DFT results

BaSrCa$_2$Zr$_2$Ti$_2$O$_{12}$ in R3m by SevenNet-l3i5 (machine-learned potential) → highest zone-center phonon frequency of the computed cell 848.4 cm^-1
In$_2$Al$_3$GaP$_6$ in Cm by PET-OMAD-S (machine-learned potential) → E$_f$ -0.23 eV atom⁻¹
Al$_2$CoCu$_2$ in Fmmm by MACE-MPA-0 (machine-learned potential) → volume 12.2 Å³ per atom
BaZrPd$_2$Sb$_2$(11$\bar{2}$0) surface in P$\bar{3}$m1, slab thickness = 6.8 Å by r²SCAN → DOS within ~0.2 eV of E$_F$ 0.568 states/eV per atom